DFT results

With r2SCAN meta-GGA, we obtain for CePd2Ga2 [P4/nmm] a n(Ga 4s) per atom summed over filled states of 1.2, an occupied Ga 4s band center relative to the Fermi level of -6.57 eV, a n(Ga 4p) per atom summed over filled states of 2.1 and an occupied Ga 4p band center relative to the Fermi level of -2.69 eV. With r2SCAN meta-GGA, we obtain for TiSn9O20 [#12] a n(O 2p) per atom summed over filled states of 5.0 and a VBM-referenced center of mass of the occupied O 2p partial DOS of -2.50 eV. With r2SCAN meta-GGA, we obtain for Ti2Fe2CoIrAl2 [P-4m2] a n(Ti 3d) per atom summed over filled states of 2.9, a VBM-referenced center of mass of the occupied Ti 3d partial DOS of -2.55 eV, a n(Fe 3d) per atom summed over filled states of 7.1, a VBM-referenced center of mass of the occupied Fe 3d partial DOS of -1.53 eV, a n(Co 3d) per atom summed over filled states of 7.9 and a VBM-referenced center of mass of the occupied Co 3d partial DOS of -2.13 eV. With r2SCAN+rVV10, we obtain for C10H8Cl2N2O2 [#9] a n(N 2p) per atom summed over filled states of 3.7, a VBM-referenced center of mass of the occupied N 2p partial DOS of -4.94 eV, a n(Cl 3p) per atom summed over filled states of 5.1 and a VBM-referenced center of mass of the occupied Cl 3p partial DOS of -2.29 eV. With r2SCAN meta-GGA, we obtain for CuHg2GaS4 [I-4] a n(Cu 3d) per atom summed over filled states of 9.7, a VBM-referenced center of mass of the occupied Cu 3d partial DOS of -1.51 eV, a n(Hg 5d) per atom summed over filled states of 10, a VBM-referenced center of mass of the occupied Hg 5d partial DOS of -7.03 eV, a n(Ga 4s) per atom summed over filled states of 1.0 and a VBM-referenced center of mass of the occupied Ga 4s partial DOS of -8.67 eV. With r2SCAN meta-GGA, we obtain for Y2MgNi2 [Immm] a n(Y 4d) per atom summed over filled states of 2.3, an occupied Y 4d band center relative to the Fermi level of -1.96 eV, a n(Ni 3d) per atom summed over filled states of 8.9 and an occupied Ni 3d band center relative to the Fermi level of -1.93 eV. Calculations on Pd6AgGe [#123] with r2SCAN meta-GGA yield a n(Ge 4p) per atom summed over filled states of 2.6 and an occupied Ge 4p band center relative to the Fermi level of -4.44 eV. Calculations on Ba2AgGe3 [#69] with r2SCAN meta-GGA yield a n(Ba 5p) per atom summed over filled states of 6.0, an occupied Ba 5p band center relative to the Fermi level of -13.94 eV, a n(Ag 4d) per atom summed over filled states of 9.8, an occupied Ag 4d band center relative to the Fermi level of -5.34 eV, a n(Ge 4s) per atom summed over filled states of 1.5 and an occupied Ge 4s band center relative to the Fermi level of -8.63 eV. Calculations on Hf3NiIr2ZnAl2 [Amm2] with r2SCAN meta-GGA yield a n(Zn 3d) per atom summed over filled states of 9.9, an occupied Zn 3d band center relative to the Fermi level of -7.21 eV, a n(Al 3p) per atom summed over filled states of 2.4 and an occupied Al 3p band center relative to the Fermi level of -3.30 eV. Calculations on ScMgIn [P63/mmc] with r2SCAN meta-GGA yield a n(Sc 3d) per atom summed over filled states of 2.1, an occupied Sc 3d band center relative to the Fermi level of -1.54 eV, a n(In 5s) per atom summed over filled states of 1.4, an occupied In 5s band center relative to the Fermi level of -5.97 eV, a n(In 5p) per atom summed over filled states of 3.1 and an occupied In 5p band center relative to the Fermi level of -2.24 eV. With r2SCAN meta-GGA, we obtain for Pd4Te3Se2 [C2/m] a n(Pd 4d) per atom summed over filled states of 9.1, an occupied Pd 4d band center relative to the Fermi level of -3.14 eV, a n(Te 5s) per atom summed over filled states of 1.8, an occupied Te 5s band center relative to the Fermi level of -11.70 eV, a n(Te 5p) per atom summed over filled states of 4.0 and an occupied Te 5p band center relative to the Fermi level of -3.55 eV. Calculations on Hf2TiS4 [#12] with r2SCAN meta-GGA yield a n(Hf 5d) per atom summed over filled states of 3.0, a n(Ti 3d) per atom summed over filled states of 2.9, an occupied Ti 3d band center relative to the Fermi level of -2.13 eV, a n(S 3p) per atom summed over filled states of 4.6 and an occupied S 3p band center relative to the Fermi level of -4.80 eV.